* TiRuTe (F-43m): GGA-PBEsol magnetic moment per atom 0.00 Bohr magnetons per atom
* trigonal FeAsO₄ (#152): HSE magnetic moment per atom 0.00 Bohr magnetons per atom
* triclinic Cu₇Al₂O₁₀ (#2): r2SCAN+U+rVV10 magnetic moment per atom 0.00 Bohr magnetons per atom
* BaCu2O2 (I41/amd): r2SCAN+rVV10 magnetic moment per atom 0.00 Bohr magnetons per atom
* GeF2 (Pnma): r2SCAN+D4 magnetic moment per atom 0.00 Bohr magnetons per atom
* Nowotny–Juza LiZnN: r2SCAN+rVV10 magnetic moment per atom 0.00 Bohr magnetons per atom
* MgGaPSe (R3m): r2SCAN+rVV10 magnetic moment per atom 0.00 Bohr magnetons per atom
* Hf2N2Po (C2/c): HSE magnetic moment per atom 0.00 Bohr magnetons per atom